At the DFT-r2SCAN level, weberite Na2NiGaF7 (remark: not the ground state) shows a highest spin moment of any atom of 1.756 Bohr magnetons.
At the r²SCAN+D3(BJ) level, Ar_i[0] in BaPtAs2O8 (C2/m, no. 12) (36-atom supercell, referenced to the pure elements) shows a defect formation energy of 1.92 eV.
According to DFT-HSE06, Ge_In in TaNb6In (Pm-3, no. 200) (1/4 substitution) has a density of electronic states g(E) within roughly 0.4 eV on either side of the Fermi level of 0.691 states/eV per atom.
At the PET-OMAD-S (machine-learned potential) level, CaMgAu5 (I-4m2, no. 119) shows a B0 of 104 GPa.
At the DFT-r2SCAN level, Te_i[0] in La3Bi2Te (Immm, no. 71) (30 atoms per supercell) shows a density of electronic states g(E) within roughly 0.4 eV on either side of the Fermi level of 0.331 states/eV per atom.
At the BEEF-vdW level, Ru2NiGeSi2 (P4/mmm) (remark: doubtful: it includes the strain energy of another functional's geometry) shows an enthalpy of formation of -0.36 eV/atom.
According to DFT-HSE06, Pb_Ga (site 1 of 3) in In3Ga3Al2Sb8 (Cm, no. 8) (1/9 substitution) has a theoretical energy of the lowest unoccupied state relative to the highest occupied state of 0.000 eV.
At the DFT-HSE06 level, the (11-20) surface plane of SrMgAu2Ge2 (P-3m1, no. 164) (8.9 Å thick film) shows a workfunction of 3.89 eV.